Randomly distributed substitutional Ar on Ru sites in RuAl (Pm3̄m, No. 221) (Ru-site fraction 6%, overall site fraction 2.8/100, no phonons, direction-averaged) was studied in r2SCAN + Kubo-Greenwood on PBEsol geometries, where its ρ0 equals 45.6 μΩ-cm and its residual resistivity per unit defect concentration equals 16 μΩ cm per % of sites.